Calculated properties

Formula	Functional	Remark	Result
a-Al$_{0.7}$Si$_{0.3}$ON$_{0.43}$/GaN gate stack	r²SCAN with hybrid band edges	a learned potential made the glass	hole barrier 0.187 eV
BaCeO$_3$(010) [Pnma] with an Ag(100) [Fm$\bar{3}$m] overlayer	r²SCAN+rVV10 with HSE06 band edges	this method failed a lab check: a barrier's change between two metals on one substrate	electron barrier 1.47 eV; hole barrier 2.43 eV
junction between Zn$_{0.75}$Mg$_{0.25}$O and ZnO, strained to Cd$_{0.25}$Zn$_{0.75}$O (0001)	HSE06+SOC	-	electron barrier from the first layer into the second -0.375 eV; calculated first layer's gap 3.04 eV; calculated second layer's gap 2.47 eV
Cmc21 WP2(010) on Pm-3m YAg(100), fit 4	r²SCAN+rVV10	-	work of separation 3.54 J/m²; shortest distance across 2.63 Å; contact potential 1.69 eV